First-principles data

crystal; space group; functional; remark; result
fluorite-type strontium dichloride; Fm-3m; r²SCAN+rVV10; -; "self-trapping energy for holes 0.86 eV; ε_STH − ε_VBM 2.83 eV; activation energy for hole hopping 0.12 eV"
CsSnI3 (caesium tin iodide); Cmcm; r²SCAN with spin-orbit coupling; -; "VBM spin splitting (r2SCAN) 0.000 meV; Rashba spin-orbit coupling strength at the top of the valence band in r2SCAN 0.00 eV Å; spin splitting at the bottom of the conduction band with the r2SCAN meta-GGA 0.000 meV; CBM Rashba splitting parameter calculated with r²SCAN 0.00 eV Å; valley splitting Δv of the valence band edge at the r²SCAN level 0.000 meV"
Pt2AuGa; P4/mmm; r2SCAN; -; ΔHf -0.4 eV/atom
ThCr2Si2-type CeIr2Si2; -; r2SCAN; -; "D_calc 11.36 g/cm^3; decomposition energy (negative if stable) -62 meV atom⁻¹; cohesive energy of the solid 6.64 eV/atom; N(EF) 0.57 per eV per atom"
Ru: the Ru(0001) surface with 1 B and 2 C added, structure 36ab89; -; our DFT code (PBEsol); -; energy change from the start -1.20 eV
LiB (lithium monoboride); P63/mmc; PBE; -; volume 11 Å³/atom
NiAs-type rhodium monotelluride (10-10) surface; -; PET-MAD, on a structure that it relaxed and DFT didn't; -; "H adsorption energy from a machine-learned potential (structure relaxed with the same potential) -0.32 eV; CO adsorption energy from relaxation with a machine-learned potential -1.52 eV; hydrogen adsorption energy minus CO adsorption energy, relaxed and evaluated with a machine-learning interatomic potential 1.20 eV"
In4P3As on +0.5%-strained GaInAs2 (cation first); -; VASP (PBE); positive if it keeps its carrier in the second material; "valence band discontinuity 0.301 eV; conduction band offset (CBO) 0.290 eV"